Formula, Theory, Remark, "Surface reaction energy ΔE, each adsorbate in its own cell [eV]"
reaction Ru(EtCp)2* → Ru(EtCp)* + (EtCp)* on Ru(0001), rev-vdW-DF2, this method puts whole depositions too far uphill, -2.26